intermetallic Hf2IrAl8 in #123
functional: r2SCAN meta-GGA
rigidity modulus: 75 GPa
Young's modulus: 186 GPa

intermetallic Y3Fe2Ru4 in #2
functional: r2SCAN meta-GGA
rigidity modulus: 37 GPa
Young's modulus: 103 GPa